Ba6AgAu2N (R3); r2SCAN meta-GGA; mean Bader charge (Ba) 1.05 e; mean Bader charge (Ag) -1.21 e; mean Bader charge (Au) -1.61 e; mean Bader charge (N) -1.89 e
C21H14N2O2 (P-1); r2SCAN+rVV10; energy above hull 289 meV/atom; cohesive energy 5.37 eV/atom; density 1.45 g/cm³